Q: What does r2SCAN meta-GGA give for CuMn₂Te₃ [#44]?
A: The shear modulus is 10 GPa and the Young's modulus is 28 GPa.

Task: estimate the r2SCAN meta-GGA result for Ti₂MoC₂ [#12].
Answer: bulk modulus 196 GPa

Task: estimate the Boltzmann equation in the hybrid HSE06 result for Zn4Sn3O10 [Pmn21] (temperature: 300).
Answer: mean lattice thermal conductivity at 300 K by the Boltzmann equation in HSE06 18.59 W/(m K), lattice thermal conductivity in its worst direction at 300 K by the Boltzmann equation in HSE06 10.10 W/(m K), ratio of the best direction's lattice thermal conductivity to the worst's at 300 K by the Boltzmann equation in HSE06 2.85, mean width of the phonons, as a share of their frequency, at 300 K by the Boltzmann equation in HSE06 0.93 % and share of the lattice thermal conductivity that is tunnelling between modes at 300 K by the Boltzmann equation in HSE06 3.41 %

Q: What does r2SCAN meta-GGA give for MgHgZnP₂ [#142]?
A: The bulk modulus is 57 GPa.

Q: What does r2SCAN+rVV10 give for BeSnSb₂ [#115]?
A: The shear modulus is 32 GPa and the Young's modulus is 81 GPa.

Task: estimate the r2SCAN meta-GGA result for Na₂NiHfO₄ [#10].
Answer: bulk modulus 116 GPa

Task: estimate the an optimally tuned hybrid with spin-orbit coupling result for PbYBiZrO6 [Pc].
Answer: calculated band gap 2.75 eV

Q: What does PBEsol, with HSE06's band energies give for ordered Ge₀.₅Si₀.₅ [#187] (carriers: holes)?
A: The hole mobility from full matrix elements, along the best axis is 5400 cm²/(V s), the hole mobility in the basal plane, where the crystal is tetragonal, trigonal or hexagonal is 5400 cm²/(V s), the hole mobility along c, where the crystal is tetragonal, trigonal or hexagonal is 1800 cm²/(V s), the weighted hole mobility, the mobility times the density-of-states mass to the power 3/2 is 620 cm²/(V s), the momentum relaxation time of holes is 800 fs and the size of the Seebeck coefficient with 10¹⁸ holes per cm³, by that model is 250 μV/K.

Task: estimate the r2SCAN+rVV10 result for Li₃ScMo₂Ir₆ [#71].
Answer: bulk modulus 221 GPa

Q: What does r2SCAN meta-GGA give for TaNb₅InSb [#25]?
A: The volume is 18.6 Å³/atom.

Task: estimate the Boltzmann equation in the hybrid HSE06, with Au's mass set to 63.5 result for CuAu2O4 [I41/a] (temperature: 300, mass of: Au, mass: 63.5) (remark: without scattering by spins).
Answer: mean lattice thermal conductivity at 300 K by the Boltzmann equation in HSE06, with one element's mass changed 41.23 W/(m K), lattice thermal conductivity in its best direction at 300 K by the Boltzmann equation in HSE06, with one element's mass changed 99.15 W/(m K), lattice thermal conductivity in its worst direction at 300 K by the Boltzmann equation in HSE06, with one element's mass changed 12.27 W/(m K), ratio of the best direction's lattice thermal conductivity to the worst's at 300 K by the Boltzmann equation in HSE06, with one element's mass changed 8.08, mean lattice thermal conductivity with one isotope of each element at 300 K by the Boltzmann equation in HSE06, with one element's mass changed 41.68 W/(m K) and lattice thermal conductivity along a at 300 K by the Boltzmann equation in HSE06, with one element's mass changed 12.27 W/(m K)

Q: What does r2SCAN meta-GGA give for CuFeSe2 [P-4m2] (temperature: 300) (remark: without scattering by spins)?
A: The lattice thermal conductivity in its best direction at 300 K by the Boltzmann equation in r2SCAN is 8.73 W/(m K), the mean lattice thermal conductivity with one isotope of each element at 300 K by the Boltzmann equation in r2SCAN is 8.41 W/(m K), the lattice thermal conductivity along a at 300 K by the Boltzmann equation in r2SCAN is 8.73 W/(m K), the lattice thermal conductivity along b at 300 K by the Boltzmann equation in r2SCAN is 8.73 W/(m K) and the lattice thermal conductivity along c at 300 K by the Boltzmann equation in r2SCAN is 7.52 W/(m K).